{"compound": "RbCdAuSe2", "space_group": "Cmme", "method": "r2SCAN+rVV10", "electric field gradient Vzz at Se [×10²¹ V/m²]": -9.47, "Se-site field-gradient asymmetry parameter": 0.98}
{"compound": "LiGa4VO8", "space_group": "C2/m", "method": "r2SCAN+U", "electric field gradient Vzz at Li [×10²¹ V/m²]": 0.119, "Li-site field-gradient asymmetry parameter": 0.10, "Li quadrupolar coupling magnitude [MHz]": 0.116, "Li NQR frequency ν_NQR (highest line) [MHz]": 0.058, "electric field gradient Vzz at V [×10²¹ V/m²]": -6.33, "V-site field-gradient asymmetry parameter": 0.70}
{"compound": "TiNbAlC", "space_group": "P63mc", "method": "r²SCAN", "electric field gradient Vzz at C [×10²¹ V/m²]": 0.17, "C-site field-gradient asymmetry parameter": 0.00}
{"compound": "La2Cu2SnGe", "space_group": "P-6m2", "method": "r²SCAN", "electric field gradient Vzz at La [×10²¹ V/m²]": -1.43, "La-site field-gradient asymmetry parameter": 0.00, "La quadrupolar coupling magnitude [MHz]": 7.14, "La NQR frequency ν_NQR (highest line) [MHz]": 1.53, "electric field gradient Vzz at Sn [×10²¹ V/m²]": -1.38, "Sn-site field-gradient asymmetry parameter": 0.00}
{"compound": "ScTiO3", "space_group": "R-3", "method": "r2SCAN+U", "electric field gradient Vzz at Sc [×10²¹ V/m²]": 1.74, "Sc-site field-gradient asymmetry parameter": 0.00, "Sc quadrupolar coupling magnitude [MHz]": 9.23, "Sc NQR frequency ν_NQR (highest line) [MHz]": 1.98, "electric field gradient Vzz at Ti [×10²¹ V/m²]": -6.99, "Ti-site field-gradient asymmetry parameter": 0.00}
{"compound": "SrZnOS", "space_group": "P63mc", "method": "r²SCAN", "electric field gradient Vzz at S [×10²¹ V/m²]": -5.51, "S-site field-gradient asymmetry parameter": 0.00, "S quadrupolar coupling magnitude [MHz]": 9.25, "S NQR frequency ν_NQR (highest line) [MHz]": 4.62}
{"compound": "TlZnMoF6", "space_group": "Imma", "method": "r2SCAN+U", "electric field gradient Vzz at Tl [×10²¹ V/m²]": -12.2, "Tl-site field-gradient asymmetry parameter": 0.25, "electric field gradient Vzz at Zn [×10²¹ V/m²]": -3.66, "Zn-site field-gradient asymmetry parameter": 0.18, "Zn quadrupolar coupling magnitude [MHz]": 10.8, "Zn NQR frequency ν_NQR (highest line) [MHz]": 3.21}
{"compound": "Ba2In2Sn7", "space_group": "C2/m", "method": "r²SCAN", "electric field gradient Vzz at Ba [×10²¹ V/m²]": -2.19, "Ba-site field-gradient asymmetry parameter": 0.43, "Ba quadrupolar coupling magnitude [MHz]": 12.5, "Ba NQR frequency ν_NQR (highest line) [MHz]": 6.45, "electric field gradient Vzz at In [×10²¹ V/m²]": 10.6, "In-site field-gradient asymmetry parameter": 0.40}